Calculated properties

SiO2/Si(110), Si dangling bond (backed by three Si, a centre of the Pb family) with added OH near the interface, depth in Si = 0.8 Å, relative to interface 2 | HISS (remark: one site in one model; the site was built around H, so may be tight; a lower structure may be missing; not checked against measurements) | passivation reaction energy (negative = exothermic) with O2 and H2 molecules as reservoirs, EF at mid-gap of Si -4.16 eV | ΔE_pass (from H2O, 1/2 H2 released, EF at Si midgap, negative if exothermic) -1.40 eV